Simulation summary

formula	case	theory	remark	result
Ti at the Σ5 (310)[001] symmetric tilt grain boundary in fcc Cu	substituting for Cu 1.6 Å from the boundary plane, one solute atom per 0.81 nm²	r2SCAN	this method missed its lab check	segregation energy from a substitutional site in bulk Cu (negative if bound) -0.23 eV
Mg segregant at the N-terminated Cu(111)/TiN(111) coincidence interface	solute on an Cu site, 0.5 Å from the interface, 0.66 nm²/solute, 4:3 matched surface cells, rotated 30°, TiN strained by -2.4%/-2.4%	r2SCAN	not checked against measurements; an idealized interface, with no sites tried inside the TiN; the two sides sheared, so it depends on the coverage	segregation energy from a substitutional site in bulk Cu (negative if bound) -1.10 eV
interfacial Co in the Cu(111)/Ta-TaN(0001) coincidence interface (Ta-terminated TaN, WC structure type)	substituting on the most open Cu site, one solute atom per 0.66 nm², matched at 4:3 surface cells, rotated by 30°, TaN strained by -0.6% and -0.6%	r2SCAN	not checked against measurements; an idealized interface, with no sites tried inside the TaN	segregation energy from a substitutional site in bulk Cu (negative if bound) -0.30 eV
interfacial P in the Cu(111)/Si₃N₄(0001) coincidence interface (beta polymorph of Si₃N₄)	solute coverage 1 atom per 0.50 nm², 9:1 coincidence cell, 0° rotation, Si₃N₄ strained -0.3% and -0.3%	RPBE	not checked against measurements; an idealized interface, with no sites tried inside the Si3N4	segregation energy from a substitutional site in bulk Cu (negative if bound) (most stable site) -0.45 eV
Ag at the coincidence interface between Cu(111) and bcc Ta(110)	substituting on the most open Cu site, one solute atom per 0.78 nm², matched at 14:10 surface cells, rotated by 10.2°, Ta strained by 3.1% and -2.7%	r2SCAN	not checked against measurements; an idealized interface, with no sites tried inside the Ta	segregation energy from a substitutional site in bulk Cu (negative if bound) -0.14 eV